Q: What does AM05 give for Sc₄In₂C [I4/mmm] (remark: doubtful: it includes the strain energy of another functional's geometry)?
A: The formation energy from the elements is -0.46 eV per atom.

Q: What does PBEsol give for LaYO₂H₂ [P-4m2] (remark: without LO-TO splitting)?
A: The top zone-centre optical mode is 1123 1/cm.

Task: estimate the PBEsol result for Hf₂MoNi [P4/mmm].
Answer: average volume per atom 16.6 Å³ per atom

Task: estimate the GFN1-xTB (tight binding) result for ordered Sn₀.₆Ge₀.₁Si₀.₃ [R3m] (remark: without LO-TO splitting).
Answer: top zone-centre optical mode 350 1/cm

Task: estimate the PBEsol result for Lu₂Ga₂SiGe₃O₁₄ [C2/m].
Answer: K0 222 GPa

Q: What does rMS-RPBEl give for Ta₃In [P4/mmm] (+1.6% uniaxial strain along [001])?
A: The calculated band gap is 0.00 eV.

Q: What does AM05 give for NiAgCu₃Al₂ [Cm] (remark: doubtful: it includes the strain energy of another functional's geometry)?
A: The formation energy from the elements is -0.21 eV per atom.

Task: estimate the PBEsol result for Ba₄PtP [P2/m] (-0.5% biaxial strain in the (010) plane).
Answer: electronic density of states near the Fermi level (within about 0.2 eV) 0.677 states/eV per atom, energy difference ΔE with respect to the unstrained lattice 0.196 meV per atom and mean in-plane stress σ∥ (positive = tensile) -0.147 GPa

Q: What does r2SCAN give for Ba₃SrCa₂S₆ [Cm]?
A: The formation energy from the elements is -2.42 eV per atom.

Task: estimate the r2SCAN result for Sr6Se3TeS2 [C2/m].
Answer: average volume per atom 30.9 Å³ per atom

Task: estimate the PBEsol result for ordered MgTe₀.₂₅Se₀.₇₅ [Pm-3m] (-2% biaxial strain in the (111) plane) (remark: without LO-TO splitting).
Answer: top zone-centre optical mode 292 1/cm

Task: estimate the r2SCAN+D4 result for InBi₃Sb₄O₁₂ [P1].
Answer: electron effective mass m* 0.89 m_e